First-principles data

formula & space group & case & method & strain averaged over the two transverse directions [%] \\
\hline
TbRu2B2 & I4/mmm & -1% uniaxial strain along [110] & GGA-PBEsol & 0.097 \\
Ti2VSi2 & P4/mbm & +1% uniaxial strain along [110] & r²SCAN & -0.275 \\